r2SCAN meta-GGA gives V2Ga5 on aluminum antimonide (001) a γ_int of 1.10 J/m2. r2SCAN meta-GGA predicts that Y2Au on silicon(110) has a γ_int of -0.07 J/m2. r2SCAN meta-GGA gives NiBi2 on germanium(110) a γ_int of 0.39 J/m2. r2SCAN meta-GGA predicts that palladium monogermanide on AlGaN2(10-10) has a γ_int of 1.90 J/m2. r2SCAN meta-GGA gives VIr3 on aluminum nitride (0001) a γ_int of 2.57 J/m2. r2SCAN meta-GGA gives Fe3Si on diamond(110) a γ_int of 4.71 J/m2. r2SCAN meta-GGA gives MoRh3 on β-Ga2O3(100) a γ_int of 2.42 J/m2. r2SCAN meta-GGA gives zirconium carbide on 4H-SiC(000-1) a γ_int of 1.85 J/m2. r2SCAN meta-GGA predicts that Ni2Si on ZnTe(001) has a γ_int of 1.62 J/m2. r2SCAN meta-GGA predicts that Ta2Co on SiGe(001) has a γ_int of 0.24 J/m2. r2SCAN meta-GGA predicts that WIr3 on gallium nitride (10-10) has a γ_int of 2.28 J/m2. r2SCAN meta-GGA predicts that TaSn2 on diamond(001) has a γ_int of 4.07 J/m2.